{"formula": "VCuS2", "sg": "P-3m1, no. 164", "xc": "DFT (PBEsol)", "remark": "not the ground state", "calculated bandgap [eV]": 0.00}
{"formula": "BaSnF4", "sg": "P4/nmm", "case": "+3% uniaxial strain along [110], other dimensions held", "xc": "HSE06@PBE", "calculated bandgap [eV]": 4.37}
{"formula": "MoSTe", "case": "2D sheet, -1% equibiaxial in-plane strain", "xc": "HSE06@PBE", "calculated bandgap [eV]": 1.67}
{"formula": "ZrHfGe2Se8", "sg": "C222, no. 21", "xc": "DFT-LDA", "remark": "doubtful: the gap is so narrow that the bands may be crossed or inverted", "calculated bandgap [eV]": 0.03}